Computed values

## ordered Sn0.5Si0.5C in P-4m2
SevenNet-0 (machine-learned potential) results
SiC–SnC mixing energy (F-43m endmembers as reference): 80.14 meV atom⁻¹